Computed values

* HI adsorbed on Al-terminated Ni2Al3(10-11): optB88-vdW//rev-vdW-DF2 (remark: the same calculation in rev-vdW-DF2 missed its lab check; some starts fell apart, so it may be short-lived) adsorption energy ΔE_ads (exothermic negative) -0.46 eV
* TiI4 on NH-terminated TiN(111), with 1 ML NH in the next-layer N sites, intact molecule, surface coverage 1.08 nm^-2: rev-vdW-DF2 (remark: not checked against measurements; an idealized termination) adsorbate binding energy E_b (more negative = stronger binding) -1.10 eV
* Zr(NMe2)4 adsorbed on amorphous HfO2 with 6.7 F per nm², intact molecule, surface coverage 0.84 nm^-2: RPBE-D3//r²SCAN+rVV10 (remark: not checked against measurements; one small patch, and a learned potential made the glass; the surface is metastable, as it has a lower form) adsorbate binding energy E_b (more negative = stronger binding) -2.36 eV
* HI(ads) on Rh(111) precovered with cyclopentadienyl (Cp) groups at 1.9 per nm², surface cell area 1.57 nm²: r²SCAN+rVV10//rev-vdW-DF2 (remark: the same calculation in rev-vdW-DF2 missed its lab check on clean surfaces; the slab's lower magnetic state isn't used) adsorption energy ΔE_ads (exothermic negative) -0.75 eV
* GaMe3 adsorbed on hydroxylated MgO(111), with 13.1 bridging OH per nm², coverage 1.09 per nm², intact: ωB97M-V//r²SCAN+rVV10 (remark: not checked against measurements) adsorbate binding energy E_b (more negative = stronger binding) -1.07 eV
* (benzene)(1,3-cyclohexadiene)ruthenium adsorbed on bare Ru(0001), intact molecule, surface coverage 0.99 nm^-2: rev-vdW-DF2 (remark: the same calculation in r2SCAN+rVV10 missed its lab check; partly dissociated, with a bond stretched by over 18%) adsorbate binding energy E_b (more negative = stronger binding) -3.43 eV
* Si2Cl6 on hydroxylated β-Ga2O3(010) carrying 5.8 on-top and 5.8 bridging OH groups per square nanometre, intact molecule, surface coverage 0.73 nm^-2: RPBE-D3//r²SCAN+rVV10 (remark: not checked against measurements; partly dissociated, with a bond stretched by over 18%; at best metastable, as a reacted form is lower in r2SCAN+rVV10; a bond of the surface opens) adsorbate binding energy E_b (more negative = stronger binding) -0.83 eV
* Ta(NMe2)5 adsorbed on GaN(0001), with NH2 on three in four of the top Ga atoms and NH3 on the rest, coverage 0.95 per nm², intact: ωB97M-V//r²SCAN+rVV10 (remark: not checked against measurements; the slab has an unscreened polarization field) adsorbate binding energy E_b (more negative = stronger binding) -0.91 eV
* SiH3CH3* on Si-terminated tetragonal MoSi2(112) with F* preadsorbed at 16.9 nm⁻², surface cell area 1.24 nm²: rev-vdW-DF2 (remark: this method missed its lab check on clean surfaces; the surface itself rearranges; the layer has a lower arrangement that the search missed; may include a further rebuilding of the surface) adsorption energy ΔE_ads (exothermic negative) -0.23 eV, change in adsorbate binding energy from the clean surface (positive = weakened, negative = strengthened) 0.08 eV
* H2 adsorbed on Si-terminated IrSi(011) (axes b < a < c) precovered with 8.9 Cl per nm², 1.57 nm² cell: RPBE//rev-vdW-DF2 (remark: the same calculation in rev-vdW-DF2 missed its lab check on clean surfaces) adsorption energy ΔE_ads (exothermic negative) 0.22 eV
* CO on Al/Co-terminated CoAl(110) with 11.0 preadsorbed O atoms/nm², surface cell area 0.91 nm²: rev-vdW-DF2 (remark: this method missed its lab check on clean surfaces; the surface itself rearranges; the layer rearranges into a higher form than its reference, and a lower one may exist) adsorption energy ΔE_ads (exothermic negative) -1.93 eV, change in adsorbate binding energy from the clean surface (positive = weakened, negative = strengthened) 0.36 eV
* atomic N adsorbed on bare zinc-blende ZnS(110), adsorbate loading of 0.82 per nm²: ωB97M-V//r²SCAN+rVV10 (remark: the same calculation in r2SCAN+rVV10 missed its lab check; a bond of the surface opens) adsorbate binding energy E_b (more negative = stronger binding) -2.00 eV, adsorption energy relative to ½ N2 3.00 eV
* SiCl4 on δ-Ni2Si(100) in the b < a < c setting, Ni-terminated, precovered with SiCl (3.8 nm⁻²), surface cell area 1.05 nm²: rev-vdW-DF2 (remark: this method missed its lab check on clean surfaces) adsorption energy ΔE_ads (exothermic negative) -1.00 eV, change in adsorbate binding energy from the clean surface (positive = weakened, negative = strengthened) -0.05 eV
* Sn(NMe2)4 adsorbed on hydroxylated wurtzite ZnO(10-10), with 3.0 terminal OH, 3.0 bridging OH and 3.0 H2O per nm², coverage 0.75 per nm², intact: HSE06-D3//r²SCAN+rVV10 (remark: not checked against measurements; at best metastable, as a reacted form is lower in r2SCAN+rVV10) adsorbate binding energy E_b (more negative = stronger binding) -1.08 eV
* HNMe2 adsorbed on bare 4H-SiC(11-20), coverage 0.93 per nm², intact: rev-vdW-DF2//r²SCAN+rVV10 (remark: the same calculation in r2SCAN+rVV10 missed its lab check) adsorbate binding energy E_b (more negative = stronger binding) -2.20 eV
* ZrCl4 on AlN(10-10) with OH on all top Al sites and H on all top N sites, one per site, intact molecule, surface coverage 1.08 nm^-2: r²SCAN+rVV10 (remark: not checked against measurements; the surface is metastable, as it has a lower form) adsorbate binding energy E_b (more negative = stronger binding) -2.38 eV
* CH3OH on the Al/Ru-terminated (110) surface of RuAl: RPBE//rev-vdW-DF2 (remark: the same calculation in rev-vdW-DF2 missed its lab check) adsorption energy ΔE_ads (exothermic negative) -0.16 eV, formation energy taking CH4(g), H2O(g) and H2(g) as reference states 1.13 eV
* W(NtBu)2(NMe2)2 adsorbed on Si(100)-(2×1), with one NH2 and one H on each dimer, and every NH2 on the same side of the row, intact molecule, surface coverage 0.42 nm^-2: rev-vdW-DF2//r²SCAN+rVV10 (remark: not checked against measurements) adsorbate binding energy E_b (more negative = stronger binding) -0.69 eV
* Ru(C2H5C5H4)2 on clean tungsten (110), intact molecule, surface coverage 0.88 nm^-2: rev-vdW-DF2 (remark: the same calculation in r2SCAN+rVV10 missed its lab check; partly dissociated, with a bond stretched by over 18%) adsorbate binding energy E_b (more negative = stronger binding) -3.94 eV
* MoOBr adsorbate on Si-terminated Mo3Si(110) bearing 8.9 O atoms nm⁻², surface cell area 1.35 nm²: rev-vdW-DF2 (remark: this method missed its lab check on clean surfaces; the surface itself rearranges; the layer has a lower arrangement that the search missed) adsorption energy ΔE_ads (exothermic negative) -4.96 eV
* pyrrole adsorbed on bare monoclinic ZrO2(-111), coverage 0.75 per nm², intact: ωB97M-V//r²SCAN+rVV10 adsorbate binding energy E_b (more negative = stronger binding) -1.34 eV
* adsorbed CH3 on Ir(111) with preadsorbed CO at 3.9 per nm², surface cell area 1.03 nm²: r²SCAN+rVV10//rev-vdW-DF2 (remark: the same calculation in rev-vdW-DF2 missed its lab check on clean surfaces) adsorption energy ΔE_ads (exothermic negative) -1.99 eV, change in adsorbate binding energy from the clean surface (positive = weakened, negative = strengthened) 0.16 eV
* CH3CH(CH3)NCHCH3 adsorbed on Ni/Si-terminated NiSi(010) (axes b < a < c): RPBE//rev-vdW-DF2 (remark: the same calculation in rev-vdW-DF2 missed its lab check) adsorption energy ΔE_ads (exothermic negative) -0.80 eV, formation energy taking CH4(g), NH3(g) and H2(g) as reference states 4.43 eV
* SiCl4 on the Si-terminated (111) facet of TiSi2 (C54 structure) after preadsorption of 3.7 N(CH3)2 per nm², surface cell area 1.36 nm²: optB88-vdW//rev-vdW-DF2 (remark: the same calculation in rev-vdW-DF2 missed its lab check on clean surfaces) adsorption energy ΔE_ads (exothermic negative) -0.50 eV, change in adsorbate binding energy from the clean surface (positive = weakened, negative = strengthened) -0.01 eV